Q: What does vdW-DF3-opt2 give for B2NP (space group P-4m2) (at 8 GPa) (remark: without LO-TO splitting)?
A: The highest phonon wavenumber at q = 0 (without LO–TO splitting) is 934 cm⁻¹.

Q: What does LDA give for MgBe3C8 (space group Immm)?
A: The electron effective mass m* is 0.36 mₑ.